First-principles data

According to DFT (PBEsol), a (110) slab of intermetallic MgRh2Al (P4/mmm, no. 123) (film thickness 10.6 Å) has a surface formation energy of 2.08 J m-2. According to DFT (r2SCAN), the (001) surface of La4GeSb (P21/m) (8.6 Å film) has a surface formation energy of 0.90 J m-2. At the MACE-MPA-0 (machine-learned potential) level, a (11-20) slab of intermetallic CoNiCu3 (R3m, no. 160) (film thickness 3.7 Å) shows a surface formation energy of 1.89 J m-2. According to DFT (r2SCAN), the (110) surface of ZrAuZn2 (F-43m) (11.4 Å film) has a surface formation energy of 1.26 J m-2. According to DFT (PBEsol), the (100) surface of SrAg2Zn2 (P4/nmm) (4.5 Å film) has a surface formation energy of 0.81 J m-2. At the r²SCAN+SOC level, a (100) slab of intermetallic Mg8Bi (I4/mmm, no. 139) (film thickness 4.9 Å) (remark: doubtful: it includes the strain energy of another functional's geometry) shows a surface formation energy of 0.79 J m-2. At the hybrid DFT (HSE06) level, a (0001) slab of Pd3Se2 (palladium selenide) (R32, no. 155) (film thickness 7.8 Å) (remark: doubtful: it includes the strain energy of another functional's geometry) shows a surface formation energy of 1.09 J m-2. At the vdW-DF3-opt2 level, the (001) surface of Ca2W2N5 (C2/m) (22.8 Å film) (remark: doubtful: it includes the strain energy of another functional's geometry) shows a surface formation energy of 0.88 J m-2. According to WC, a (110) slab of intermetallic CaLa (P4/nmm, no. 129) (film thickness 10.5 Å) (remark: doubtful: it includes the strain energy of another functional's geometry) has a surface formation energy of 0.82 J m-2. At the DFT (PBEsol) level, a (110) slab of intermetallic YTi2Rh3 (P4/mmm, no. 123) (film thickness 8.7 Å) shows a surface formation energy of 1.69 J m-2. According to PET-OMat-S (machine-learned potential), a (10-11) slab of intermetallic NiCu (R-3m, no. 166) (film thickness 6.4 Å) has a surface formation energy of 1.92 J m-2. At the hybrid DFT (HSE06) level, a (10-10) slab of Y3PBi2 (P-3m1, no. 164) (film thickness 14.6 Å) (remark: doubtful: it includes the strain energy of another functional's geometry) shows a surface formation energy of 1.30 J m-2. At the r²SCAN+SOC level, a (010) slab of Ag2CdGeSe3Te (Cm, no. 8) (film thickness 8.4 Å) (remark: doubtful: it includes the strain energy of another functional's geometry) shows a surface formation energy of 0.34 J m-2. According to DFT (PBEsol), the (110) surface of NbNi2Al (P4/mmm) (13.7 Å film) has a surface formation energy of 2.19 J m-2. At the DFT (PBEsol) level, a (110) slab of Rb3TaSe2Po2 (Fmm2, no. 42) (film thickness 17.0 Å) shows a surface formation energy of 0.16 J m-2. According to PET-OMAD-S (machine-learned potential), a (110) slab of NbAlC (niobium aluminum carbide) (P4/nmm, no. 129) (film thickness 6.6 Å) has a surface formation energy of 1.34 J m-2.